First-principles data

Ga on P's site in zinc-blende InP (F-43m) (net spin 1 μB at charge -1 and 0 μB at charge -2) was studied in hybrid DFT (HSE06), where its mass-weighted atomic displacement between the relaxed -1 and -2 charge states equals 3.02 amu^½ Å and its maximum atomic displacement between charge states -1 and -2 equals 0.12 angstrom.

The reaction O-H* + Ru(tmm)(CO)3 → O-Ru(CO)3(tmm·H)* (Ru(tmm)(CO)3 = tricarbonyl(trimethylenemethane)ruthenium) on amorphous SiO2 with 4.1 OH per nm² (1.45 nm² cell, gas at 10 Pa) was studied in transition-state theory on ωB97M-V//r²SCAN+rVV10 (remark: r2SCAN+rVV10 missed its lab check on sticking probabilities; one patch of a glass that a learned potential made; the product can fall back, so it assumes a further step that takes 1 s; the reference surface relaxed to a lower form; the slab has a lower form), where its common logarithm of the net per-site reaction rate in s⁻¹ at 150 °C, competition from other reactions ignored equals -3.0, its common logarithm of the net per-site reaction rate in s⁻¹ at 250 °C, competition from other reactions ignored equals -3.7, its common logarithm of the net per-site reaction rate in s⁻¹ at 350 °C, competition from other reactions ignored equals -5.3 and its common logarithm of the net per-site reaction rate in s⁻¹ at 450 °C, competition from other reactions ignored equals -6.5.